First-principles data

Compound	Symmetry	Case	Method	Remark	Result
Ti₁₀AlGa	C2/m	-	GGA-PBEsol	doubtful: it relaxed to a cell whose proportions differ from the given one's by over 8%	average volume per atom 16.1 Å3/atom
BaPd₂InAl	P4/nmm	(100)-oriented surface, film thickness 4.6 Å	HSE	doubtful: it includes the strain energy of another functional's geometry	surface energy σ 0.68 J/m²
TiS2	C2/m	sheet, 2 layers	r²SCAN	-	electron affinity χ 5.86 eV
Hf₄Ti₃N₇	R3m	point defect C_N (site 5 of 7), x_C = 14.3%	DFT-LDA	-	DOS within ~0.4 eV of E_F 0.329 states/eV per atom